{"compound": "amorphous multicomponent oxide with In, Ga and Zn cations in a mole ratio of 3:1:2", "system": "O atom (neighbours Zn at 1.96 Å (which has 4 O), In at 2.07 Å (5 O), In at 2.34 Å (6 O)), defect-free, melt-quenched sample 3, broadened by 1 eV, energy scale aligned to the experimental peak of ZnO", "method": "LAK with a full core hole on r2SCAN geometries", "remark": "not checked against measurements; a learned potential made the glass", "cross section at the 1st of 3 maxima in the O K-edge NEXAFS spectrum [Mb]": 0.81, "O K-edge absorption cross section at the 2nd of 3 peaks [Mb]": 0.89, "maximum cross-section of the 3rd of 3 peaks in the O K-edge absorption spectrum [Mb]": 0.39}